First-principles data

- wurtzite AlN (space group P63mc), Be on Al's site next to Si on Al's site, charge +1, spin 1/2, about Cs symmetry, nucleus: Al with 4 N at 1.87 to 1.90 Å, 1.89 Å from the atom with the most spin, mean of 2 alike: HSE06 ²⁷Al C_Q 4.92 MHz, EFG asymmetry parameter η 0.31, site spin magnetisation (Voronoi-cell integration) -0.002 electrons, s-orbital spin population in the atom's PAW sphere -0.003 electrons, atomic p spin population ρ_p (PAW sphere) -0.005 electrons, d-projected spin magnetization within the atom's PAW sphere 0.004 electrons
- theta-Al2O3, substitutional nitrogen impurity at the oxygen site neighboring a missing aluminum atom, charge -3, spin 1/2, on the Al site with 4 O at a mean 1.77 Å and the O site with 3 Al at a mean 1.83 Å, about Cs symmetry, nucleus: Al with 4 O at 1.75 to 1.78 Å, 4.25 Å from the atom with the most spin: HSE06 ²⁷Al C_Q 5.12 MHz, EFG asymmetry parameter η 0.27, site spin magnetisation (Voronoi-cell integration) 0.002 electrons, s-orbital spin population in the atom's PAW sphere 0.001 electrons, atomic p spin population ρ_p (PAW sphere) 0.001 electrons